First-principles data

With the relaxation of a second structure type (r2SCAN+rVV10), we obtain for HgSrS₂ [#166] a DFT band gap change on transformation to the chalcopyrite structure of -1.22 eV and a volume change on transformation to the chalcopyrite structure of -22.4 %.